{"compound": "Nb6IrSi", "space_group": "Pm-3", "method": "DFT (r2SCAN)", "formation energy per atom [eV/atom]": -0.43}
{"compound": "CuZnTiO4", "space_group": "Imma", "method": "DFT (r2SCAN)", "formation energy per atom [eV/atom]": -2.08}
{"compound": "K2PtH4", "space_group": "P4/mmm", "method": "DFT (r2SCAN)", "formation energy per atom [eV/atom]": -0.48}
{"compound": "Zn2Ga3", "space_group": "I4/mmm", "method": "vdW-DF-cx", "formation energy per atom [eV/atom]": 0.04}
{"compound": "Sr2CuSi", "space_group": "R3m", "method": "r²SCAN+rVV10", "formation energy per atom [eV/atom]": -0.34}
{"compound": "NaAg7Ta8O24", "space_group": "Pm", "method": "DFT (r2SCAN)", "formation energy per atom [eV/atom]": -2.31}
{"compound": "Mg2BeTeSe2", "space_group": "Imm2", "method": "r²SCAN+rVV10", "formation energy per atom [eV/atom]": -1.10}
{"compound": "HgCdTe2", "space_group": "R3m", "method": "DFT (r2SCAN)", "formation energy per atom [eV/atom]": -0.38}
{"compound": "MgRuSe4", "space_group": "Pna2_1", "method": "DFT (r2SCAN)", "formation energy per atom [eV/atom]": -0.68}
{"compound": "Ag6Zn2Si", "space_group": "Imm2", "method": "DFT (r2SCAN)", "formation energy per atom [eV/atom]": 0.04}
{"compound": "Ti4In2B2C", "space_group": "R-3m", "method": "DFT (r2SCAN)", "formation energy per atom [eV/atom]": -0.79}
{"compound": "LaSc2O4", "space_group": "Cmcm", "method": "DFT (r2SCAN)", "formation energy per atom [eV/atom]": -3.59}